## 4H-SiC (P63mc), Ga on Si's site next to a vacancy of C, 4H polytype, charge -1, on the C site with 4 Si at 1.89 Å and the Si site with 4 C at 1.89 to 1.90 Å, atom: Ga with 3 C at 1.99 to 2.08 Å, part of the defect
DFT-r2SCAN results
remark: the vacancy's electrons may be shared out unevenly
Ga Bader charge q (ground state): 1.01 e

## pristine (100) face of TiC, ordered monolayer of the thiol C8H18S (R-SH → RS* + ½ H2, R = octyl), 4.29 molecules per square nanometre, with 2 in the computational cell
rev-vdW-DF2 results
number of gauche defects in the tails: 0 per cell
mean count of surface attachment bonds: 2.5 per molecule
distance from the adsorbed molecule's S to the surface C it is bonded to: 1.81 Å
average S–Ti bond length (molecule–surface): 2.59 Å